Computed values

At the PBEsol level, Hg2SSe in P-4m2 shows an atomic volume of 27 Å³/atom.